First-principles data

[transition-state theory on PBEsol with r²SCAN+rVV10's prefactor] a single Ni adatom on bare InP(110) (remark: the same calculation in r2SCAN+rVV10 missed its lab check on barriers; the adatom is metastable, as it's lower once it enters or rearranges the surface; it lies within the top layers, so is no ordinary adatom): jump rate per path in the next-easiest direction after the easiest at 25 °C = 2.5e-16 s⁻¹, jump rate per path in the next-easiest direction after the easiest at 100 °C = 1e-10 s⁻¹, jump rate per path in the next-easiest direction after the easiest at 250 °C = 0.00026 s⁻¹, jump rate per path in the next-easiest direction after the easiest at 400 °C = 0.93 s⁻¹
[HSE06] gallium(III) nitride (GaN), complex formed by Ge on the Ga site and the F interstitial, charge +1, spin 1/2, about C1 symmetry, nucleus: Ga with 4 N at 1.94 to 1.96 Å, 1.95 Å from the atom with the most spin (remark: this charge is never the stable one; the isotropic part lacks core polarization): smallest-magnitude principal value of the ⁶⁹Ga hyperfine tensor = -69.4 MHz, middle principal value of A(⁶⁹Ga) by magnitude = -70.9 MHz, principal value of A(⁶⁹Ga) with the greatest magnitude = -75.6 MHz
[r²SCAN+rVV10] InGaZnO4 (amorphous), reaction Zn-O + NH3 → Zn-NH2 + H-O of one molecule with one Zn-O bond, at one 1.97 Å bond picked as typical, with the attacked Zn bonded to 5 O, and the leaving O to 1 Zn and 3 In at angles of 92°, 115° and 139° to the bond, with the molecule beside it, before it reacts (remark: a learned potential made the glass; other bonds change too): d(Zn–O) between the attacked and leaving atoms = 2.01 Å, Zn···N separation of the attacked centre and the guest molecule's N = 3.37 Å, internuclear distance r from the transferred H to the N of the attacking molecule = 1.03 Å, d(O_leaving–H_transferred) = 1.76 Å
[DD-RSH-CAM] orthorhombic MgZnO2 (Pmc21), Ru on the Zn site, ordered phase of the alloy: nearest-neighbor Ru-O distance (charge state 0) = 2.11 Å, Ru dopant offset from the lattice site at q = 0 = 0.11 Å
[r²SCAN+rVV10] a 2-atom Sn cluster on bare GaAs(110), lowest form found, unreacted with the surface (remark: this method missed its lab check): Eb/n relative to isolated adatoms (positive = attractive) = 0.21 eV, energy to remove one atom from the cluster as an isolated adatom = 0.42 eV, energy released per atom on forming the adsorbed cluster from free gas-phase atoms (positive if exothermic) = 2.87 eV
[DLPNO-CCSD(T)/CBS//B3LYP-D4 plus ωB97M-V/SMD solvation with no outer waters and a literature proton hydration energy] aqueous equilibrium [Bi(C2H8NO)(OH)(H2O)5]³⁺ ⇌ [Bi(C2H7NO)(OH)(H2O)3]²⁺ + 2 H2O + H⁺, ligand, in any protonation state: ethanolamine (remark: the same calculation in ωB97M-V/SMD missed its lab check; the method's mean absolute error on like measurements is 4.4 log units): pKa (25 °C) = -5.0
[rev-vdW-DF2] monolayer GaSe-type AlSe on a polar monolayer of CuInP2Se6, √3×√3 on 1×1 cells, rotated by 30°, the polar layer strained to fit, the polar layer's dipole towards GaSe-type AlSe, which lies on its side with the Cu (remark: not checked against measurements): E_VBM − E_vac (top side) = -5.656 eV, conduction band edge Ec relative to the vacuum level on the upper side = -4.709 eV
[r²SCAN] amorphous In-Ga-Zn oxide (In:Ga:Zn = 1:4:1), Ga atom (neighbours O at 1.82, 1.84, 1.84 and 1.84 Å; nearest metal In at 2.97 Å; 4.52 Å from the defect) at an O vacancy (charge +1; the missing O was bonded to 2 Ga and 1 Zn; nearest metals Ga at 1.7 Å, Zn at 1.7 Å, Ga at 2.9 Å, Ga at 3.1 Å and Ga at 3.3 Å) (remark: not checked against measurements; a learned potential made the glass; this method's Ga and In couplings were 30 to 70% too small in two measured radicals; the isotropic part lacks core polarization; this form is never the stable one in HSE06): Fermi contact term of the ⁶⁹Ga nucleus = 68.0 MHz, ⁶⁹Ga principal hyperfine coupling (smallest in magnitude) = 65.6 MHz, ⁶⁹Ga hyperfine coupling Ayy (intermediate-magnitude principal value) = 66.0 MHz, principal value of A(⁶⁹Ga) with the largest magnitude = 72.4 MHz